Computed values

Within DFT (r2SCAN), a Ga atom (with a share of the trapped electrons; neighbours O at 1.84, 1.86 and 1.89 Å; nearest metal Ga at 2.83 Å; 1.71 Å from the defect) at an O vacancy (charge 0; the missing O was bonded to 2 Ga and 1 Zn; nearest metals Zn at 1.6 Å, Ga at 1.7 Å, Ga at 1.7 Å, Ga at 3.2 Å and Ga at 3.7 Å) in gallium zinc oxide (amorphous, 5 Ga per 1 Zn) (remark: such values missed their lab check; a learned potential made the glass) is found to have a quadrupole coupling C_Q of ⁷¹Ga of 20.4 MHz and a field-gradient asymmetry η of 0.57.

Within HSE06 on r2SCAN geometries, a Ga atom (bonded to 4 O; 2.76 Å from the defect) at an O vacancy holding one H (charge -1; as H on metal; the missing O was bonded to 1 In and 2 Ga; nearest metals In at 1.9 Å, Ga at 2.0 Å, Ga at 2.8 Å, Ga at 3.5 Å and Ga at 3.6 Å) in indium gallium oxide (amorphous, 1 In per 5 Ga) (remark: such values missed their lab check; a learned potential made the glass; it may ionize in a larger cell; metals trap two of the electrons, and in HSE06 such forms are almost never as stable as charge +1) is found to have a quadrupole coupling C_Q of ⁷¹Ga of 20.2 MHz.

Within DFT (r2SCAN), a Ga atom (bonded to 5 O; to 4 O without the defect; 2.48 Å from the defect) at an O vacancy holding two H (charge +2; as one H on metal and a hydroxyl; the missing O was bonded to 2 Ga and 1 Zn; nearest metals Ga at 1.8 Å, Ga at 1.9 Å, Zn at 2.6 Å, Ga at 2.9 Å and Ga at 3.7 Å) in amorphous indium gallium zinc oxide with an atomic ratio of In:Ga:Zn = 1:4:1 (remark: such values missed their lab check; a learned potential made the glass) is found to have a quadrupole coupling C_Q of ⁷¹Ga of 13.2 MHz and a field-gradient asymmetry η of 0.61.

A Ga atom (bonded to 4 O at 1.79 to 1.87 Å) in Ga2O3 with an amorphous structure (quenched structure 8, no defects) was studied in HSE06 on r2SCAN geometries (remark: such values missed their lab check; a learned potential made the glass), where its quadrupole coupling C_Q of ⁷¹Ga equals 26.2 MHz.

Within LAK on r2SCAN geometries, a Ga atom (bonded to 4 O; 3.29 Å from the defect) at an O vacancy holding two H (charge +2; as one H on metal and a hydroxyl; the missing O was bonded to 2 Ga and 1 Zn; nearest metals Zn at 1.7 Å, Ga at 1.8 Å, Ga at 3.1 Å, Ga at 3.3 Å and Ga at 3.3 Å) in gallium zinc oxide (amorphous, 2 Ga per 1 Zn) (remark: such values missed their lab check; a learned potential made the glass; includes a lasting rearrangement of the glass) is found to have a quadrupole coupling C_Q of ⁷¹Ga of 19.6 MHz.

Within HSE06 on r2SCAN geometries, a Ga atom (bonded to 4 O at 1.83 to 1.87 Å) in indium gallium oxide (amorphous, 1 In per 2 Ga) (quenched structure 5, no defects) (remark: such values missed their lab check; a learned potential made the glass) is found to have a quadrupole coupling C_Q of ⁷¹Ga of 27.0 MHz.